First-principles data

Task: estimate the r²SCAN+rVV10//rev-vdW-DF2 result for the reaction [NiCl2]2(g) + 8 SiHCl3(g) → Ni2Si(s) + 7 SiCl4(g) + 4 H2(g) (remark: this method missed its lab check, putting depositions too far uphill).
Answer: electronic contribution to the reaction energy -5.79 eV, reaction free energy at 200 °C with each gas at 1 bar -5.94 eV, reaction free energy at 300 °C with each gas at 1 bar -5.94 eV and reaction free energy at 400 °C with each gas at 1 bar -5.94 eV

Q: What does RPBE//rev-vdW-DF2 give for Mo(PF₃)₆ (g) + 9 N₂H₄ (g) = Mo (s) + 9 N₂ (g) + 6 PH₃ (g) + 18 HF (g) (remark: this method missed its lab check, putting depositions too far uphill)?
A: The electronic contribution to the reaction energy is 4.31 eV, the reaction free energy at 200 °C with each gas at 1 bar is -15.09 eV, the reaction free energy at 300 °C with each gas at 1 bar is -18.45 eV and the reaction free energy at 400 °C with each gas at 1 bar is -21.84 eV.

Q: What does rev-vdW-DF2 give for the reaction TiCl4(g) + 1/2 Si2Cl6(g) + 7/2 H2(g) → TiSi(s) + 7 HCl(g) (remark: this method missed its lab check, putting depositions too far uphill)?
A: The electronic contribution to the reaction energy is 5.42 eV, the reaction free energy at 200 °C with each gas at 1 bar is 4.02 eV, the reaction free energy at 300 °C with each gas at 1 bar is 3.73 eV and the reaction free energy at 400 °C with each gas at 1 bar is 3.44 eV.

Task: estimate the r²SCAN+rVV10//rev-vdW-DF2 result for the reaction of gaseous WCl₅ with 9/2 SiH₃CH₃(g) to give solid WSi₂, 5/2 SiCl₂(g), 27/4 H₂(g) and 9/2 CH₃(g) (remark: this method missed its lab check, putting depositions too far uphill).
Answer: electronic contribution to the reaction energy 9.01 eV, reaction free energy at 200 °C with each gas at 1 bar 3.14 eV, reaction free energy at 300 °C with each gas at 1 bar 2.10 eV and reaction free energy at 400 °C with each gas at 1 bar 1.04 eV

Q: What does optB88-vdW//rev-vdW-DF2 give for the reaction Co(CH2CHCH2)(CO)3(g) + Al(CH3)3(g) → CoAl(s) + 3 C2H2(g) + 3 CO(g) + 4 H2(g) (remark: this method missed its lab check, putting depositions too far uphill)?
A: The electronic contribution to the reaction energy is 9.40 eV, the reaction free energy at 200 °C with each gas at 1 bar is 3.48 eV, the reaction free energy at 300 °C with each gas at 1 bar is 2.47 eV and the reaction free energy at 400 °C with each gas at 1 bar is 1.45 eV.

Q: What does r²SCAN+rVV10//rev-vdW-DF2 give for the reaction IrCp(CO)2(g) + 5/4 NH3(g) → Ir(s) + 3/4 CpH(g) + 5/4 HCN(g) + 2 CO(g) + 3/2 H2(g) (remark: this method missed its lab check, putting depositions too far uphill)?
A: The electronic contribution to the reaction energy is 4.07 eV, the reaction free energy at 200 °C with each gas at 1 bar is 1.39 eV, the reaction free energy at 300 °C with each gas at 1 bar is 0.94 eV and the reaction free energy at 400 °C with each gas at 1 bar is 0.48 eV.

Q: What does rev-vdW-DF2 give for the reaction Rh(acac)(CO)2(g) + 3 N2H4(g) → Rh(s) + 4 CO(g) + 7/2 H2(g) + 3 N2(g) + 3 CH4(g) (acac: acetylacetonate) (remark: this method missed its lab check, putting depositions too far uphill)?
A: The electronic contribution to the reaction energy is 0.64 eV, the reaction free energy at 200 °C with each gas at 1 bar is -6.98 eV, the reaction free energy at 300 °C with each gas at 1 bar is -8.26 eV and the reaction free energy at 400 °C with each gas at 1 bar is -9.56 eV.

Task: estimate the r²SCAN+rVV10//rev-vdW-DF2 result for the reaction TiCpCl3(g) + 4 Al(CH3)3(g) → Al3Ti(s) + AlCl3(g) + 17/5 CpH(g) + 103/10 H2(g) (remark: this method missed its lab check, putting depositions too far uphill).
Answer: electronic contribution to the reaction energy 7.82 eV, reaction free energy at 200 °C with each gas at 1 bar 2.10 eV, reaction free energy at 300 °C with each gas at 1 bar 1.24 eV and reaction free energy at 400 °C with each gas at 1 bar 0.38 eV

Q: What does rev-vdW-DF2 give for the reaction 17/2 CoSi2(s) + Co(CH2CHCH2)(CO)3(g) → 19/2 CoSi(s) + 3/2 SiO2(s) + 6 SiC(s) + 5/2 H2(g) (remark: this method missed its lab check, putting depositions too far uphill)?
A: The electronic contribution to the reaction energy is -11.69 eV, the reaction free energy at 200 °C with each gas at 1 bar is -11.76 eV, the reaction free energy at 300 °C with each gas at 1 bar is -11.69 eV and the reaction free energy at 400 °C with each gas at 1 bar is -11.60 eV.

Q: What does optB88-vdW//rev-vdW-DF2 give for the reaction Ru(C6H6)(chd)(g) + 31 O3(g) → Ru(s) + 12 CO2(g) + 31 O2(g) + 7 H2O(g) (chd: 1,3-cyclohexadiene) (remark: this method missed its lab check, putting depositions too far uphill)?
A: The electronic contribution to the reaction energy is -107.48 eV, the reaction free energy at 200 °C with each gas at 1 bar is -119.47 eV, the reaction free energy at 300 °C with each gas at 1 bar is -122.10 eV and the reaction free energy at 400 °C with each gas at 1 bar is -124.65 eV.

Task: estimate the r²SCAN+rVV10//rev-vdW-DF2 result for the reaction 2 WO2Cl2(g) → W(s) + WOCl4(g) + 3/2 O2(g) (remark: this method missed its lab check, putting depositions too far uphill).
Answer: electronic contribution to the reaction energy 7.35 eV, reaction free energy at 200 °C with each gas at 1 bar 7.13 eV, reaction free energy at 300 °C with each gas at 1 bar 7.09 eV and reaction free energy at 400 °C with each gas at 1 bar 7.05 eV

Q: What does r²SCAN+rVV10//rev-vdW-DF2 give for the reaction Mo(N(CH3)2)4(g) + 4 SiH3Cl(g) → MoSi2(s) + 4 CH3NCH2(g) + 2 SiCl2(g) + 8 H2(g) (remark: this method missed its lab check, putting depositions too far uphill)?
A: The electronic contribution to the reaction energy is 5.21 eV, the reaction free energy at 200 °C with each gas at 1 bar is -1.36 eV, the reaction free energy at 300 °C with each gas at 1 bar is -2.53 eV and the reaction free energy at 400 °C with each gas at 1 bar is -3.71 eV.